WC gives Y2SiSe (I41/amd) a near-Fermi-level density of states (DOS, window half-width ≈ 0.2 eV) of 0.205 states/eV per atom. DFT (LDA) predicts that 2H-vanadium(IV) telluride has a near-Fermi-level density of states (DOS, window half-width ≈ 0.2 eV) of 0.702 states/eV per atom, a spin polarization near the Fermi level of -35.48 % and a largest single-site spin moment (m_max) of 0.714 μB. BLYP predicts that Sr2MgIn3 (Cm) has a near-Fermi-level density of states (DOS, window half-width ≈ 0.2 eV) of 0.420 states/eV per atom. DFT (LDA) predicts that Al4PtNi (Cmmm) has a near-Fermi-level density of states (DOS, window half-width ≈ 0.2 eV) of 0.374 states/eV per atom. hybrid DFT (HSE06) predicts that rock-salt ScSe (Fm-3m) (+1% biaxial strain in the (001) plane) has a near-Fermi-level density of states (DOS, window half-width ≈ 0.2 eV) of 0.492 states/eV per atom, a mean carrier speed at the Fermi energy of 8.190 10⁵ m/s, a ΔE vs. the undeformed cell of 2.990 meV per atom and an avg. in-plane stress (+ = tension) of 2.226 GPa. PBEsol+SOC gives Mg3Ru (P63/mmc) a near-Fermi-level density of states (DOS, window half-width ≈ 0.2 eV) of 0.587 states/eV per atom. optB88-vdW predicts that Sc2HfZn6 (P6/mmm) has a near-Fermi-level density of states (DOS, window half-width ≈ 0.2 eV) of 0.741 states/eV per atom. DFT (r2SCAN) gives L12-ordered Au3Cu ([110]–[001] shear strain: +2.4%) (remark: doubtful: the k-mesh, or the interpolation on it, may be too coarse) a near-Fermi-level density of states (DOS, window half-width ≈ 0.2 eV) of 0.308 states/eV per atom and a mean carrier speed at the Fermi energy of 9.100 10⁵ m/s. SG4 gives Mg2ScSn (P4/mmm) (+2.4% biaxial strain in the (001) plane, other dimensions held) a near-Fermi-level density of states (DOS, window half-width ≈ 0.2 eV) of 0.394 states/eV per atom, a mean carrier speed at the Fermi energy of 6.243 10⁵ m/s, a ΔE vs. the undeformed cell of 11.41 meV per atom and an avg. in-plane stress (+ = tension) of 3.409 GPa. BLYP gives rock-salt niobium(IV) carbide (Fm-3m) ([110]–[001] shear strain: +5.4%) a near-Fermi-level density of states (DOS, window half-width ≈ 0.2 eV) of 0.400 states/eV per atom, a mean carrier speed at the Fermi energy of 7.390 10⁵ m/s, a ΔE vs. the undeformed cell of 17.21 meV per atom and a shear stress σs of 8.814 GPa. SG4 gives IrGe2 (Pnnm) a near-Fermi-level density of states (DOS, window half-width ≈ 0.2 eV) of 0.407 states/eV per atom. DFT (r2SCAN) predicts that ScYInGa (P4mm) (on the lattice of LaYInGa) has a near-Fermi-level density of states (DOS, window half-width ≈ 0.2 eV) of 0.642 states/eV per atom, a mean carrier speed at the Fermi energy of 4.304 10⁵ m/s, a ħω_p (directional average) of 4.141 eV, an intraband plasma energy for polarisation parallel to the basal plane of 4.202 eV, a ħω_p,c of 4.016 eV and a direction-averaged resistivity scaling figure of merit (ρ0λ) of 15.87 10⁻¹⁶ Ω m². hybrid DFT (HSE06) gives HfMn3CuZn (R3m) a near-Fermi-level density of states (DOS, window half-width ≈ 0.2 eV) of 0.624 states/eV per atom. optB86b-vdW+SOC predicts that TiNiCo5 (P4/mmm) (constrained to the TiNiPt5 lattice) (remark: doubtful) has a near-Fermi-level density of states (DOS, window half-width ≈ 0.2 eV) of 1.688 states/eV per atom, a largest single-site spin moment (m_max) of 1.658 μB and a largest orbital moment magnitude on any atom of 0.123 μB. TPSS predicts that Cu4S3O (I-42m) has a near-Fermi-level density of states (DOS, window half-width ≈ 0.2 eV) of 0.426 states/eV per atom. DFT (LDA) gives TiGeSi (P4/mmm) (on the lattice of WGeSi) a near-Fermi-level density of states (DOS, window half-width ≈ 0.2 eV) of 0.869 states/eV per atom.